DFT results

Ir1 La6 O12 in R-3 | SevenNet-l3i5+D3(BJ) (machine-learned potential) (remark: without LO-TO splitting) | highest phonon wavenumber at q = 0 (without LO–TO splitting) 593 1/cm
Ge2 Ni2 Pt5 Si2 in P3m1 | PET-OMat-S (machine-learned potential) (remark: without LO-TO splitting) | highest phonon wavenumber at q = 0 (without LO–TO splitting) 364 1/cm
Ni5 Pt3 in P4/mmm | PET-OMat-S (machine-learned potential) (remark: without LO-TO splitting) | highest phonon wavenumber at q = 0 (without LO–TO splitting) 253 1/cm
K2GeCl6 in I4/m | PBEsol+D3 (remark: doubtful; without LO-TO splitting) | highest phonon wavenumber at q = 0 (without LO–TO splitting) 315 1/cm
MnPt9Au2 in P4/mmm | PET-OMat-S (machine-learned potential) (remark: without LO-TO splitting) | highest phonon wavenumber at q = 0 (without LO–TO splitting) 197 1/cm
Bi1 C2 Li1 Zr4 in P-6m2 | MACE-MPA-0 (machine-learned potential) (remark: without LO-TO splitting) | highest phonon wavenumber at q = 0 (without LO–TO splitting) 437 1/cm
Cd1 Se3 Te1 Zn3 in R3m | MACE-MPA-0 (machine-learned potential) (remark: without LO-TO splitting) | highest phonon wavenumber at q = 0 (without LO–TO splitting) 221 1/cm
Ga1 Ni1 O6 Sn2 in R3 | CHGNet 0.3.0 (machine-learned potential) (remark: without LO-TO splitting) | highest phonon wavenumber at q = 0 (without LO–TO splitting) 457 1/cm
Mn2 S1 Se1 in I41/amd | MACE-MPA-0 (machine-learned potential) (remark: not the ground state; without LO-TO splitting) | highest phonon wavenumber at q = 0 (without LO–TO splitting) 249 1/cm
FePt6Ag in P4/mmm | EAM (force field) (remark: without LO-TO splitting) | highest phonon wavenumber at q = 0 (without LO–TO splitting) 199 1/cm
Fe1 Ga1 Mo1 in I4mm | HSEsol (remark: doubtful; without LO-TO splitting) | highest phonon wavenumber at q = 0 (without LO–TO splitting) 299 1/cm
Fe2 Ir1 Rh6 Ti3 in C2/m | PET-OMat-S (machine-learned potential) (remark: without LO-TO splitting) | highest phonon wavenumber at q = 0 (without LO–TO splitting) 251 1/cm
Cd2Nb2O7 (cadmium niobate) in C2/m | MACE-MPA-0 (machine-learned potential) (remark: without LO-TO splitting) | highest phonon wavenumber at q = 0 (without LO–TO splitting) 737 1/cm
Ac1 Ag1 O6 Se1 in P312 | MACE-MPA-0 (machine-learned potential) (remark: without LO-TO splitting) | highest phonon wavenumber at q = 0 (without LO–TO splitting) 592 1/cm
Al5 Co2 Ta1 in I4/mmm | HSE06 (remark: without LO-TO splitting) | highest phonon wavenumber at q = 0 (without LO–TO splitting) 401 1/cm
Mo2P (dimolybdenum phosphide) in I4/mcm | PET-OMAD-S (machine-learned potential) (remark: without LO-TO splitting) | highest phonon wavenumber at q = 0 (without LO–TO splitting) 406 1/cm
Mo2 Ni2 W1 in I4mm | PET-OMat-S (machine-learned potential) (remark: without LO-TO splitting) | highest phonon wavenumber at q = 0 (without LO–TO splitting) 244 1/cm
Au2CdSiSe3Te in Cm | MACE-MPA-0 (machine-learned potential) (remark: without LO-TO splitting) | highest phonon wavenumber at q = 0 (without LO–TO splitting) 349 1/cm
MnAu4In3 in I4/mmm | MACE-MPA-0 (machine-learned potential) (remark: without LO-TO splitting) | highest phonon wavenumber at q = 0 (without LO–TO splitting) 138 1/cm
Co3 Ni1 Pt3 Sn1 in Amm2 | SevenNet-l3i5 (machine-learned potential) (remark: without LO-TO splitting) | highest phonon wavenumber at q = 0 (without LO–TO splitting) 233 1/cm
Nb2Ti2BiSb in I4mm | r2SCAN (remark: without LO-TO splitting) | highest phonon wavenumber at q = 0 (without LO–TO splitting) 284 1/cm
MnIr3Al2 in P4/mmm | MACE-MPA-0 (machine-learned potential) (remark: not the ground state; without LO-TO splitting) | highest phonon wavenumber at q = 0 (without LO–TO splitting) 364 1/cm
FeNi2Ge in Fm-3m | SevenNet-0 (machine-learned potential) (remark: without LO-TO splitting) | highest phonon wavenumber at q = 0 (without LO–TO splitting) 205 1/cm
C6H12N4O8Si in P-1 | MACE-MPA-0+D3(BJ) (machine-learned potential) (remark: doubtful: it relaxed to a cell whose proportions differ from the given one's by over 8%; without LO-TO splitting) | highest phonon wavenumber at q = 0 (without LO–TO splitting) 3087 1/cm